[DFT (r2SCAN)] Sr2Pd3AgAl4 (No. 115): theoretical band gap = 0.0 eV
[r2SCAN+U] Li2ZnFe(PO4)2 (No. 11): magnetic moment = 0.0 Bohr magnetons per atom
[DFT (r2SCAN)] BaPdZnGe2 (I-4m2): Fermi-level density of states = 0.36 per eV per atom
[DFT (r2SCAN)] LaCo3Ge2 (No. 194): 400–700 nm absorption cross section per volume of a sphere in water in the small-particle limit = 19 μm²/μm³, 700–1350 nm absorption cross section per volume of a sphere in water in the small-particle limit = 5.5 μm²/μm³